Simulation summary

We ran r²SCAN-D4//ωB97X-D3(BJ) on the gas-phase electron-impact dissociative ionization e + Re(O)H → ReH⁺ + O + 2e (remark: not checked against measurements; includes a large, rough spin-orbit shift; a ground state's spin is unsure) and found that its 0 K thermochemical threshold energy is 14.05 eV.